- Zn3S2Se (Immm): DFT-LDA density of states within about 0.2 eV of the Fermi level 0.179 states/eV per atom
- CuPd2As (Fm-3m): PET-OMat-S (machine-learned potential) volume 14.8 Å³ per atom
- RuY2LiO6 (P21/c): SevenNet-l3i5 (machine-learned potential) (remark: not the ground state) volume 11.7 Å³ per atom
- AlGa5P4Sb2 (Pmm2): PET-OMat-S (machine-learned potential) volume 23.6 Å³ per atom
- Hg2CdZn3Se4Te2 (Cm): Stillinger-Weber (force field) transverse speed of sound in a polycrystal 1.860 km/s, elastic Debye temperature 207.4 K
- CsK5Bi2 (P3m1): GGA-PBEsol (remark: doubtful) density of states within about 0.2 eV of the Fermi level 0.539 states/eV per atom
- ScMgSi2 (P4/mmm): DFT-LDA density of states within about 0.2 eV of the Fermi level 0.493 states/eV per atom, mean Fermi velocity 6.033 10⁵ m/s
- BeCd6S7 (R3m): r²SCAN bulk modulus 62 GPa